Computed values

We ran r2SCAN+rVV10//rev-vdW-DF2 on Al(CH3)2Cl adsorbed on Al/Ir-terminated IrAl(110) precovered with 2.9 CH2CHCH2 per nm² (1.02 nm² cell) (remark: the same calculation in rev-vdW-DF2 missed its lab check on clean surfaces) and found that its binding energy to the surface (negative if bound) is -2.12 eV and its shift in adsorption energy vs. the clean surface (positive if weaker) is 0.08 eV.

When the band of the Si-H stretch of SiH bonded to three Si (4 modes per cell) at the reacting site after the step Si-H* + Ru(EtCp)(dmpd) → Si-Ru(EtCp)* + Hdmpd (dmpd = 2,4-dimethylpentadienyl) on H–Si(100)(2×1) with one Si–H bond per dimer atom (cell area 1.2 nm²) is calculated with r2SCAN+rVV10 (remark: the product may have lower forms), the ω_harm (lowest mode of the band) is 2128 cm⁻¹, the harmonic wave number of the uppermost mode in the band is 2138 cm⁻¹, the harmonic vibrational wavenumber for light polarised along the surface normal is 2138 cm⁻¹ and the infrared absorption wavenumber (harmonic approx., in-plane field) is 2129 cm⁻¹.

We ran HSE06 ΔSCF on r2SCAN+rVV10 geometries on a Si atom (in Cl4Si2; bonded to 2 Cl and Si, and to O of the surface; Si-Cl 2.05 to 2.09 Å, Si-Si 2.36 Å, Si-surface O 1.64 Å) of reacted Si2Cl6 (split into Cl4Si2 (on O) and 2 × Cl (on Ga)) on beta-Ga2O3 (010) (clean surface) (θ = 0.73 nm⁻²) (remark: its lab check passed, but had no case like this; the surface is metastable, as it has a lower form; other products may be lower) and found that its Si 2p3/2 core-level binding energy (CLBE, from the surface's pre-adsorption vacuum level, aligned to one measured peak) is 107.84 eV.

We ran rev-vdW-DF2 on a supported Ta4 cluster on low-cristobalite SiO2(101) covered with OSiMe3 at 2.4 groups/nm² and OH at 2.4 groups/nm² (best structure from the search, no reaction with the substrate) (remark: the same calculation in r2SCAN+rVV10 missed its lab check; an atom lies within the surface; may include a change of the surface itself; includes the cost of raising sunken adatoms to the surface; rests on an intact structure that is metastable against reacting with the surface) and found that its energy released per atom when isolated adatoms aggregate into the cluster (positive if exothermic) is 4.02 eV and its dissociation energy for loss of one atom as an isolated adatom is 5.84 eV.

When the elementary step RhH(CO)4* → Rh(CO)4* + H* on H-covered Rh(111) with 9.9 preadsorbed H atoms per nm² (surface cell area 1.01 nm²) is calculated with harmonic transition-state theory on optB88-vdW//rev-vdW-DF2 (remark: the same calculation in rev-vdW-DF2 missed its lab check on clean surfaces' barriers; may be too fast, as any rise to the separated fragments isn't counted), the base-10 logarithm of the reaction probability per incident gas molecule at 300 °C, if not blocked by the layer is 0.0.

When model 2 of an S-containing O vacancy near the interface of SiO2 on Si(001) (at a depth of 0.8 Å in the Si from interface 1) is calculated with HISS (remark: one site in one model; not checked against measurements), the dissociation energy for release of a free S atom, defect charge q = 0 in both initial and final states is 3.92 eV, the binding energy relative to an isolated S atom with the Fermi level at the Si valence band maximum (positive = bound) is 3.92 eV, the energy required to remove S as a free atom with EF at the center of the Si bandgap is 3.92 eV and the S detachment energy to a free atom (electron chemical potential at the Si conduction band bottom, positive if bound) is 3.92 eV.

We ran RPBE//rev-vdW-DF2 on dissociation of adsorbed HCOOH into adsorbed HCO and OH on Mo(321) with 1.2 ethylbenzene (PhEt) molecules per nm² already adsorbed (1.67 nm² cell, PhEt: ethylbenzene) (remark: the clean surface's cell may differ in width) and found that its TS energy shift, covered minus clean surface, gas-referenced is 0.00 eV.

We ran RPBE//rev-vdW-DF2 on Pt–I bond cleavage in adsorbed PtI on Pt(111), leaving Pt* and I* (remark: this method puts whole depositions too far uphill) and found that its ΔE of reaction with adsorbates at infinite separation is 0.24 eV.

We ran r2SCAN with half a core hole on an O atom (neighbours Ga at 1.84 Å (which has 4 O), Ga at 1.88 Å (4 O), Zn at 2.00 Å (5 O)) in a-In–Ga–Zn–O with cation ratio In:Ga:Zn = 3:2:1 (undefected host, quenched structure no. 8, broadening width 1 eV, energies corrected to reproduce the experimental peak in ZnO) (remark: not checked against measurements; a learned potential made the glass) and found that its cross section at the 1st of 2 maxima in the O K-edge NEXAFS spectrum is 0.98 Mb and its absolute height of the 2nd of 2 peaks in the oxygen K-edge absorption spectrum is 1.23 Mb.

We ran DFT (r2SCAN) on Be diffusion via vacancies in TaSi2 (P6_222, No. 180) (substitutional on the Si site, paired with V_Si) (remark: this method missed its lab check) and found that its diffusion activation energy at constant vacancy concentration is 1.03 eV.

When a primary knock-on sulfur atom in MoS2 (2H, bonded to 3 Mo, 150-atom periodic cell, 0 K, lattice optimised with r2SCAN+rVV10, four-index PKA direction [-1 0.04 0.96 0.42], 4° from the closest bond, path 0.2 Å from the Mo atom lying 2.4 Å ahead, ER = 24.8 eV (single run)) is calculated with r2SCAN molecular dynamics, the kinetic energy of the primary knock-on atom at 39.93 fs is 6.35 eV, the kinetic energy of the primary knock-on atom at 58.81 fs is 3.19 eV, the kinetic energy of the primary knock-on atom at 87.36 fs is 0.90 eV, the kinetic energy of the primary knock-on atom at 132.12 fs is 0.80 eV, the kinetic energy of the primary knock-on atom at 196.41 fs is 0.62 eV and the kinetic energy of the primary knock-on atom at 298.23 fs is 0.00 eV.

When C on O's site next to C on O's site in HfO2 (Pca21) (charge -2, at a 3-fold site of O and a 4-fold site of O, C1 symmetry, local vibrational mode: the highest of 2, mainly a stretch of C-C) is calculated with DFT (r2SCAN) (remark: its lab check passed, but had no case like this), the harmonic vibrational frequency is 987 cm⁻¹ and the harmonic frequency with both ¹²C atoms of the defect replaced by ¹³C is 949 cm⁻¹.